First-principles data

| compound | symmetry | theory | magnetic moment [μB per atom] |
|---|---|---|---|
| Rb6MgGe8 | Fmm2 | hybrid DFT (HSE06) | 0.00 |